low-density amorphous InGaZnO4 (5.53 g/cm³), Ga atom (bonded to 4 O; to 5 O without the defect; 3.81 Å from the defect) at an O vacancy holding one H (charge -1; as H on metal; the missing O was bonded to 1 In and 2 Ga; nearest metals Ga at 1.6 Å, In at 2.3 Å, Ga at 2.6 Å, Zn at 3.5 Å and Ga at 3.5 Å); r2SCAN meta-GGA (remark: such values missed their lab check; a learned potential made the glass; metals trap two of the electrons, and in HSE06 such forms are almost never as stable as charge +1; includes a lasting rearrangement of the glass); ⁷¹Ga quadrupolar coupling constant C_Q: -16.8 MHz; electric field gradient asymmetry parameter: 0.05